- cluster of 6 Re atoms on the bare monoclinic HfO$_2$($\bar{1}$11) surface, most stable structure located, not reacted with the substrate: r2SCAN+rVV10 (remark: this method missed its lab check) formation energy per atom with respect to bulk metal 2.77 eV, per-atom atomisation energy of the adsorbed cluster into gas-phase atoms, leaving the clean slab 5.19 eV
- clean Co(0001), W atom (in F5W; bonded to 5 F, and to Co of the surface) of the adsorbed product of the step WF6 → WF5* + F*, adsorbate coverage of 1.19 per nm²: PBEsol ΔSCF on r2SCAN+rVV10 geometries (remark: its lab check passed, but had no case like this; its calibration, in a metal, may not carry over; the product may have lower forms; about the mean of a spin-split line; less sure for a transition metal in a compound) W 4f7/2 binding energy (referenced to the Fermi level, calibrated to one measured line) 33.66 eV
- indium phosphide, pair made of B incorporated on the In sublattice and interstitial H, charge 0, spin 1/2, about C3v symmetry, nucleus: P with 4 In at 2.55 to 2.56 Å, 4.02 Å from the atom with the most spin, mean of 3 alike: r2SCAN on HSE06 geometries (remark: this charge is never the stable one; the isotropic part lacks core polarization) isotropic ³¹P hyperfine coupling constant 40.2 MHz, axial hyperfine parameter b of phosphorus-31 (with A∥ = a + 2b) 8.03 MHz
- hydroxylated α-Al$_2$O$_3$ (0001) with a bridging OH density of 15.3 nm⁻², reaction O-H* + Si(NCO)4 → O-Si(NCO)3* + HNCO (first ligand exchange), 1.37 nm² supercell: HSE06-D3(BJ)//r2SCAN+rVV10 (remark: not checked against measurements) adsorption energy E$_{ads}$ of the reactant (negative = exothermic) -1.04 eV, reaction energy after byproduct desorption, relative to the separated reactants -0.79 eV, reaction energy from separated reactants to separated products at the most favorable site found -1.21 eV, reaction energy from isolated reactants to adsorbed products (before desorption) -1.43 eV, volatile by-product desorption energy 0.64 eV